Computed values

formula  case  theory  remark  result
Al(CH₃)₂ adsorbed on (110)-oriented, Al/Rh-terminated RhAl after prior adsorption of 11.9 F atoms per nm²  surface cell area 1.01 nm²  r2SCAN+rVV10//rev-vdW-DF2  the same calculation in rev-vdW-DF2 missed its lab check on clean surfaces; the surface itself rearranges; the layer rearranges into a lower form than its reference; an adsorbed state may be short-lived; the layer has a lower arrangement that the search missed; may include a further rebuilding of the surface  E_form (ref. Al(s), CH₄(g), H₂(g)) -1.46 eV
Ni(CH2CHCH2)Cp adsorbed on Al/Ni-terminated NiAl(110) precovered with 3.0 (Cp) per nm²  surface cell area 1.64 nm²  r2SCAN+rVV10//rev-vdW-DF2  the same calculation in rev-vdW-DF2 missed its lab check on clean surfaces  formation energy with respect to gas-phase allyl(cyclopentadienyl)nickel -0.61 eV
near-interface H interstitial in GeO₂/Ge(111)  2.2 Å into the amorphous GeO2 from interface 1, bonded to 1 O at charge +1, bonded to 1 O at charge -1, Fermi level at the VBM of Ge, against H2 molecules  HSE06 hybrid DFT  one site in one model; not checked against measurements  formation energy of the defect with charge q = +1 -0.25 eV
silicon vacancy near the interface between SiO₂ and Si(001) in model 3  in Si, 0.5 Å from interface 1, site coordinated by 4 Si, EF at the Si VBM, chemical potential referenced to Si  HSE06 hybrid DFT  one site in one model; includes a wider rearrangement of the stack; not checked against measurements  formation energy of the defect with charge q = 0 0.65 eV
F_O defect in amorphous InGaZnO₄  O position with first-shell Ga at 1.84, 1.88 Å and Zn at 2.03 Å in the undefected host, EF at the CB minimum, (1/2)F₂ and (1/2)O₂ as energy references  HSE06 (relaxed in HSE06)  a learned potential made the glass; not checked against measurements; one site in one model; includes a lasting rearrangement of the glass  formation energy at charge +1 -0.71 eV
CH₃CHOH on the (0001) face of ruthenium precovered by 1,3-cyclohexadiene at 1.9 per nm²  1.59 nm² cell, chd: 1,3-cyclohexadiene  RPBE//rev-vdW-DF2  the same calculation in rev-vdW-DF2 missed its lab check on clean surfaces  ΔEf (vs. CH₄(g), H₂O(g), H₂(g)) 2.80 eV
SiH3SiH2SiH2 adsorbed on Si-terminated IrSi(011) (axes b < a < c) precovered with 7.6 Si per nm²  1.57 nm² cell  r2SCAN+rVV10//rev-vdW-DF2  the same calculation in rev-vdW-DF2 missed its lab check on clean surfaces  E_form using SiH₄ gas and H₂ gas as references -1.03 eV
atomic H adsorbed on Co/Si-terminated CoSi(100) precovered with 3.2 Me-amd per nm²  1.56 nm² cell, Me-amd: N,N'-dimethylacetamidinate  optB88-vdW//rev-vdW-DF2  the same calculation in rev-vdW-DF2 missed its lab check on clean surfaces; the layer rearranges into a lower form than its reference  energy of formation from H₂(g) -0.36 eV
an O vacancy in amorphous In-Sn oxide (In:Sn = 1:1)  mean over sites, Fermi level at the conduction band minimum, against ½O2  DD-PBE0  a learned potential made the glass; not checked against measurements  formation energy at charge +2 2.79 eV
N-doped amorphous In-Zn-O (one N_O, In:Zn = 1:2)  O site, host bond lengths O–Zn 1.94 Å, O–In 2.17 Å, O–In 2.17 Å, O–Zn 2.32 Å, Fermi energy at the conduction-band edge, μ referenced to ½N₂ and ½O₂  HISS  a learned potential made the glass; not checked against measurements, and a related check on crystals missed; one site in one model; includes a lasting rearrangement of the glass  formation energy at charge +1 6.44 eV; formation energy at charge -1 4.31 eV
a Si vacancy near the interface of SiO2 on Si0.5Ge0.5(001) strained to Si  2.2 Å into the Si0.5Ge0.5 from interface 1, at a site bonded to 2 Ge + 2 Si, Fermi level at the VBM of Si0.5Ge0.5, against Si  HSE06 hybrid DFT  one site in one model; not converged with the cell's size; not checked against measurements  formation energy of the defect with charge q = 0 1.89 eV
adsorbed CH₃O on the iridium (211) surface already bearing 1.6 methylcyclopentadienyl groups per square nanometer  surface cell area 1.82 nm²  r2SCAN+rVV10//rev-vdW-DF2  the same calculation in rev-vdW-DF2 missed its lab check on clean surfaces  ΔEf (vs. CH₄(g), H₂O(g), H₂(g)) 0.35 eV
H adatom on the Mo(321) surface with an initial C₆H₆ areal density of 1.2 nm⁻²  surface cell area 1.67 nm²  RPBE//rev-vdW-DF2  the same calculation in rev-vdW-DF2 missed its lab check on clean surfaces  energy of formation from H₂(g) -0.70 eV
O at an interstitial site near the interface between HfO₂/SiO₂ and strained Si₀.₇₅Ge₀.₂₅(001) (in-plane lattice parameter of Si)  0.0 Å into the Si0.75Ge0.25 from interface 1, the upper (001) face of Si0.75Ge0.25 against SiO2, bonded to 2 Si at charge 0, bonded to 2 Si at charge -2, Fermi level at the VBM of Si0.75Ge0.25, against O2 molecules  HSE06 hybrid DFT  one site in one model; its rebonding leaves an atom further out short of a bond; not checked against measurements  formation energy of the defect with charge q = -2 0.16 eV
Mo(cyclo[CCHCHCHCH])Cp adsorbed on Mo/Si-terminated tetragonal MoSi2(110)  -  RPBE//rev-vdW-DF2  the same calculation in rev-vdW-DF2 missed its lab check; an adsorbate's ring lies on the surface, and has nearly left its metal  E_form (ref. Mo(s), CH₄(g), H₂(g)) 12.83 eV
AlF₂ adsorbed on the Al/Ru-terminated RuAl(110) surface  -  optB88-vdW//rev-vdW-DF2  the same calculation in rev-vdW-DF2 missed its lab check  E_form (ref. Al(s), HF(g), H₂(g)) -4.36 eV